Nb$_{3}$B$_{4}$ in No. 71, +1.6% biaxial strain in the (010) plane by GGA-PBEsol -> density of states within about 0.2 eV of the Fermi energy 0.290 states/eV per atom, energy difference ΔE with respect to the unstrained lattice 9.264 meV atom⁻¹, average in-plane normal stress (+ tensile, − compressive) 9.050 GPa
CoCr$_{2}$Se$_{4}$ in No. 12, +3% biaxial strain in the (001) plane by vdW-DF-C09 -> density of states within about 0.2 eV of the Fermi energy 0.424 states/eV per atom, spin polarization around the Fermi energy 67.00 %, maximum local spin moment 3.095 μ_B